First-principles data

Q: What does HSE06 give for a defect pair of a vacancy on the nitrogen sublattice and gallium-site aluminum in wurtzite GaN (#186) (total magnetization (μB): 1 for q = +2, 0 for q = +1) (remark: one charge is never the lowest (negative U); the pair isn't bound at some charges; such barriers missed their lab check, and real ones can be far lower)?
A: The Marcus activation energy for electron capture by the defect in charge state +2 is 0.95 eV, the ΔEb for hole capture, q = +1 (classical, from potential energy curves along the configuration coordinate) is 0.05 eV and the Marcus barrier for hole capture in charge state +1 is 0.06 eV.

Task: estimate the G0W0@ωB97X-D3(BJ)//ωB97X-D3(BJ) result for gaseous PdCp2 (name: bis(cyclopentadienyl)palladium) (remark: not checked against measurements; a ground state's spin is unsure).
Answer: ionization energy of occupied level 13, counted from the highest, degenerate levels grouped 13.7 eV, ionization energy of occupied level 14, counted from the highest, degenerate levels grouped 13.8 eV, ionization energy of occupied level 15, counted from the highest, degenerate levels grouped 17.3 eV, ionization energy of occupied level 16, counted from the highest, degenerate levels grouped 17.8 eV, ionization energy of occupied level 17, counted from the highest, degenerate levels grouped 22.2 eV and ionization energy of occupied level 18, counted from the highest, degenerate levels grouped 26.7 eV

Task: estimate the DD-RSH-CAM result for tin-site beryllium in rutile SnO2 (remark: this charge state isn't settled).
Answer: Be displacement from the ideal lattice site, charge state +1 1.08 Å, dNN(Be–O) at q = 0 1.58 Å and Be displacement from the ideal lattice site, charge state 0 1.02 Å

Q: What does r²SCAN give for a defect pair of lanthanum-site strontium and oxygen-site nitrogen in A-La2O3 (charge +3, at a 4-fold site of O, C1 but nearly Cs symmetry, local vibrational mode: the 2nd highest of 3, an asymmetric O-N-O stretch) (remark: its lab check passed, but had no case like this)?
A: The harmonic wavenumber shift Δν for ¹⁵N-for-¹⁴N substitution at the defect's nitrogen atom is -18.7 cm^-1.

Task: estimate the RPBE on rescaled rev-vdW-DF2 geometries result for P at a subsurface interstitial site of Ir(100) (P areal density 1.7 nm⁻², energetically preferred site in the top 2.15 Å of the solid) (remark: the same calculation in rev-vdW-DF2 missed its lab check on pure metals; the real surface reconstructs, unlike this one; a host atom moved far off its site).
Answer: E_abs = E(host + P) − E(host) − [E(PH3, gas) − 3/2 E(H2, gas)] 0.23 eV

Q: What does HSE06-D3(BJ)//r²SCAN+rVV10 give for the reaction Ga(C2H5)3(g) → Ga(C2H5)2* + C2H5* (dissociative adsorption) at the two atoms of one dimer (bare Ge and bare Ge) on otherwise H-terminated Ge(001)-(2×1) (2.56 nm² surface cell) (remark: not checked against measurements)?
A: The energy of adsorption before reaction, with negative values for bound states is -1.12 eV and the product energy referenced to the separated reactants is -2.69 eV.

Task: estimate the TASK result for O_i near the SiO2/Al0.25Ga0.75N interface, both polar faces of Al0.25Ga0.75N (0.4 Å into the amorphous SiO2 from interface 2, the N face, (000-1), of Al0.25Ga0.75N against SiO2, bonded to 1 N + 1 Si at charge +1, bonded to 1 Al + 1 Ga + 1 Si at charge -2) (remark: one site in one model; not converged with the cell's size; the same calculation in HSE06 missed its lab check).
Answer: effective correlation energy U for defect charge q = -1 -1.20 eV

Task: estimate the rev-vdW-DF2 result for Zn substituted for a single top-layer Si atom at the Si/Ti-terminated (131) face of C54-structured TiSi2 (unit cell with a < b < c) (remark: this method missed its lab check on pure metals).
Answer: substitutional formation energy E_form (Zn supplied by solid zinc, Si removed to solid silicon) 0.57 eV and solute segregation energy (zero at the corresponding site 4.6 Å deep, negative where this site is more stable) -0.51 eV